Q: What does GGA-PBEsol give for Ta36Ti24N40 in the amorphous state (melted and then quenched) (remark: one sample is partly crystalline; a learned potential made the glass)?
A: The typical distance from Ti to the nearest Ti is 2.82 Å, the typical distance from Ti to the nearest Ta is 2.81 Å, the typical distance from Ti to the nearest N is 2.00 Å, the typical distance from Ta to the nearest Ta is 2.79 Å, the typical distance from Ta to the nearest N is 2.07 Å and the typical distance from N to the nearest N is 2.70 Å.

Task: estimate the HSE result for B(Ga)–Li(Ga) in GaN (net magnetization 0 μB (q = 0), 1 μB (q = -1)) (remark: the same atoms are lower as another defect; a lower electronic state was found; such values missed their lab check).
Answer: relaxation energy (charge 0, from the geometry of charge -1) 1.23 eV

Task: estimate the PBEsol ΔSCF on r2SCAN+rVV10 geometries result for a surface Hf atom (bonded to 4 F and O, and to N of the adsorbate; 0.1 Å above the adsorbate-free surface's top heavy atom) beside intact adsorbed Hf(NEtMe)4 on fluorinated monoclinic HfO2(-111), with 18.3 F per nm² (coverage 0.76 per nm²) (remark: its lab check passed, but had no case like this; the surface is metastable, as it has a lower form; its calibration, in a metal, may not carry over; a bond of the surface opens; less sure, as electrons probably drifted into a level that the hole pulls down; less sure for a transition metal in a compound).
Answer: core-level Hf 4f7/2 binding energy (from the vacuum level of the adsorbate-free surface, calibrated to one measured line) 23.70 eV

Q: What does r²SCAN give for a free-standing 1.42 nm thick (001) film of Os2Al3 [I4/mmm] (10 atomic layers, both faces Al-terminated and cut 1.26 Å above the next Os layer, 300 K, current along [110]) (remark: not checked against measurements)?
A: The ballistic conductance per width (Fermi level shifted by -0.2 eV) is 11.2 G₀/nm, the ballistic conductance per width (Fermi level shifted by -0.1 eV) is 10.1 G₀/nm, the ballistic conductance per width (Fermi level shifted by +0.1 eV) is 8.27 G₀/nm and the ballistic conductance per width (Fermi level shifted by +0.2 eV) is 7.79 G₀/nm.

Q: What does rev-vdW-DF2 give for the reaction N2O* → N2* + O* on Ru(0001) precovered with 3.1 Me-amd per nm² (1.59 nm² cell, Me-amd: N,N'-dimethylacetamidinate) (remark: the saddle has no imaginary mode on a rigid slab; the saddle is mainly another motion than the bond's breaking)?
A: The N-O distance in the transition state (breaking bond) is 1.38 Å, the net Bader charge on the adsorbate in the transition state is -1.05 e and the zero-point correction to the forward barrier is 0.00 eV.

Task: estimate the DD-PBE0 on HSE06 geometries result for an Ir(Al) center in AlN (charge +1, spin 1/2, about C1 symmetry, nucleus: Al with 4 N at 1.88 to 1.89 Å, 3.23 Å from the atom with the most spin).
Answer: quadrupole coupling eQVzz/h of ²⁷Al 2.80 MHz and net spin on the atom (in its Voronoi cell) 0.013 electrons

Q: What does HSE06 on r2SCAN+rVV10 geometries give for orthorhombic antipolar HfO2 (space group No. 61, Pbca) containing lanthanum on 6.25% of its cation sites and charge-balancing oxygen vacancies on 1.56% of its O sites (polar-phase (001) in-plane lattice, ε∥ = +3%, this phase in its lowest-energy epitaxial orientation, single quasirandom Hf30La2O63 supercell) (remark: not checked against measurements)?
A: The energy relative to the polar Pca21 film is -8.8 meV per formula unit.

Task: estimate the LAK on r2SCAN geometries result for an H atom (neighbours In at 1.81 Å (which has 4 O), In at 2.23 Å (5 O); nearest O at 2.47 and 2.49 Å) at interstitial H (charge -1; as H on metal; nearest metals In at 1.8 Å, In at 2.2 Å, In at 2.5 Å, Ga at 3.0 Å and Ga at 3.2 Å) in amorphous oxide of In and Ga in the atomic ratio 1:1 (remark: such values missed their lab check, which had only other elements; a learned potential made the glass; usually not the lowest form at this charge).
Answer: quadrupole coupling C_Q of ²H 0.042 MHz and field-gradient asymmetry η 0.37

Q: What does transition-state theory with Eckart tunneling on PBE0-D3(BJ)//ωB97X-D3(BJ) give for the gas-phase protolysis MoCl3I + HI → MoCl2I2 + HCl (remark: the same calculation in ωB97M-V missed its lab check on rates; part of the path wasn't followed, so the barrier may be higher)?
A: The log10 of the rate constant in cm³ molecule⁻¹ s⁻¹ (100 °C, high-pressure limit) is -18.9, the log10 of the rate constant in cm³ molecule⁻¹ s⁻¹ (200 °C, high-pressure limit) is -17.7, the log10 of the rate constant in cm³ molecule⁻¹ s⁻¹ (300 °C, high-pressure limit) is -17.0 and the log10 of the rate constant in cm³ molecule⁻¹ s⁻¹ (400 °C, high-pressure limit) is -16.4.

Task: estimate the r²SCAN result for W-doped Σ7 (321)[-111] symmetric tilt grain boundary in fcc Ir (Ir substitutional site, 0.5 Å off the boundary plane, 1 solute/0.83 nm²) (remark: this method missed its lab check).
Answer: segregation energy from a substitutional site in bulk Ir (negative if bound) 0.46 eV

Task: estimate the optB88-vdW//rev-vdW-DF2 result for the loss of SiI2 from cyclo[C(CH2CH3)(SiI2)CHCHCHCH](a) to give EtCp(a) + SiI2(a) on CoSi2 (Co/Si-terminated (110) surface) (remark: not checked against measurements; an adsorbate has partly split).
Answer: reaction energy (each species adsorbed separately) -0.05 eV

Q: What does rev-vdW-DF2 give for Zr(N(CH3)2)Cp adsorbed on Al-terminated D023-ZrAl3(110)?
A: The net Bader charge on the adsorbate is 0.02 e, the work function change on adsorption (one adsorbate per 1.47 nm²) is -0.56 eV and the highest harmonic wavenumber of the adsorbate is 3151 cm-1.

Task: estimate the r²SCAN result for Pd migration by the vacancy mechanism in IrSi [Pnma] (on Ir's site, paired with a vacancy of Ir, axes b < a < c) (remark: this method missed its lab check; an upper bound).
Answer: activation energy of diffusion at a fixed vacancy concentration 3.10 eV

Q: What does HSE06 + one-dimensional multiphonon theory give for a Mo(Ge) center in argutite (GeO2) (net magnetization 1 μB (q = +1), 2 μB (q = 0)) (remark: other routes probably dominate; such values missed their lab check badly, and real capture can be far faster)?
A: The direct multiphonon capture cross-section at 300 K (electron capture at charge +1) is 5.8e-23 cm², the direct multiphonon capture cross-section at 150 K (electron capture at charge +1) is 1.1e-22 cm², the direct multiphonon capture cross-section at 450 K (electron capture at charge +1) is 4.4e-23 cm², the direct multiphonon capture coefficient at 300 K (electron capture at charge +1) is 1.3e-15 cm³/s and the activation energy of the capture cross-section near 300 K (electron capture at charge +1) is -0.02 eV.

Q: What does GGA-PBEsol give for randomly distributed Ni_Rh substitutional defects in RhAl [Pm-3m] (Rh-site fraction 6%, overall site fraction 2.8/100)?
A: The density is 8.08 g/cm³ and the volume change from the perfect crystal with as many sites (uncertain by 0.5 points or more) is -0.2 %.

Task: estimate the harmonic transition-state theory on rev-vdW-DF2 result for the reaction CHCHCHCHCC* + O* → CCHCHCHCC* + OH* on Rh(100) (remark: this method missed its lab check on barriers).
Answer: log10 of the forward rate constant in s⁻¹ (200 °C, per site at unit coverages) 4.1, log10 of the forward rate constant in s⁻¹ (300 °C, per site at unit coverages) 5.5, log10 of the forward rate constant in s⁻¹ (400 °C, per site at unit coverages) 6.6 and log10 of the backward rate constant in s⁻¹ (300 °C, per site at unit coverages) 3.7

Task: estimate the ωB97M-V/C-PCM//B3LYP-D4 result for the aqueous reaction SiH(CH3)3 + HF → SiF(CH3)3 + H2 (undissociated molecules at 1 mol/L in pure water, no explicit solvent) (remark: checked against only a few measurements).
Answer: Gibbs energy of reaction at 25 °C -126.5 kJ/mol

Q: What does RPBE//rev-vdW-DF2 give for the reaction NiCp(NO)* → Ni(cyclo[CCHCHCHCH])(NO)* + H* on Al-terminated Ni2Al3(10-11) (remark: this method puts whole depositions too far uphill)?
A: The reaction energy (each species adsorbed separately) is 0.07 eV.

Task: estimate the rev-vdW-DF2 result for an ordered monolayer of the phosphonic acid C11H25O3P (R-PO(OH)2 → RPO3H* + H*, R = undecyl, H* on a surface anion) on bare w-ZnO(10-10) (molecular coverage 3.98 nm⁻², 2 per periodic cell) (remark: a proton has passed between the heads, so the equation gives their average form).
Answer: number of gauche bonds in the tails 0 per cell, mean number of bonds to the surface 1.5 per molecule and mean bond length from the molecule's O to the surface's Zn 1.93 Å

Task: estimate the rev-vdW-DF2 result for the band of the scissor of GeH2 bonded to Ge (mixed with the scissor of GeH2 bonded to two Ge; one mode per cell) at the reacting site after the step Ge2H6(g) → Ge2H5* + H* (at the two atoms of one dimer (bare Ge and bare Ge)) on bare Si(001) slab with the (2×1) reconstruction (2.4 nm² per periodic cell) (remark: not checked against measurements; the product may have lower forms).
Answer: infrared intensity (per cell, field normal to the surface) 0.0 km/mol

Q: What does r2SCAN with semicore states give for an In atom (bonded to 6 O at 2.08 to 2.65 Å) in amorphous mixed oxide of indium, gallium and zinc in the atomic proportions 3:2:1 (non-defective cell, melt-quench realization 6) (remark: such values missed their lab check, which had only other elements; a learned potential made the glass; the sign means little, as η is near 1)?
A: The quadrupole coupling C_Q of ¹¹⁵In is 163 MHz.

Task: estimate the LAK on r2SCAN geometries result for an H atom (neighbours Zn at 1.65 Å (which has 4 O), Zn at 1.70 Å (3 O); nearest O at 2.32 and 2.54 Å) at interstitial H (charge -1; as H on metal; nearest metals Zn at 1.7 Å, Zn at 1.7 Å, Ga at 2.9 Å, Zn at 3.1 Å and Ga at 3.4 Å) in amorphous mixed oxide of indium, gallium and zinc in the atomic proportions 1:3:6 (remark: such values missed their lab check, which had only other elements; a learned potential made the glass; usually not the lowest form at this charge; the sign means little, as η is near 1).
Answer: quadrupole coupling C_Q of ²H 0.043 MHz and field-gradient asymmetry η 0.98

Task: estimate the HSE06 on r2SCAN+rVV10 geometries result for hexagonal 2H-MoS2 (P63/mmc) with S sites 1.56% occupied by P (5.8×10²⁰ dopants/cm³) (layered crystal in bulk form, neutral dopant superlattice, r2SCAN+rVV10 cell parameters of the undoped host, SOC excluded) (remark: this method missed its lab check).
Answer: optical effective mass (undoped host with as many holes in rigid bands) 0.790 m_e and unscreened plasma energy (undoped host with as many holes in rigid bands) 1.00 eV

Q: What does r²SCAN give for molybdenum at the coincidence-lattice interface of copper (111) with the nitrogen-terminated (0001) face of WC-type TaN (one impurity atom per 0.66 nm², near-coincidence match of 4:3 surface cells, in-plane rotation 30°, misfit accommodated by straining TaN -0.6% and -0.6%) (remark: not checked against measurements; an idealized interface, with no sites tried inside the TaN; the two sides sheared, so it depends on the coverage)?
A: The segregation energy from a substitutional site in bulk Cu (negative if bound) (most stable site) is -2.17 eV.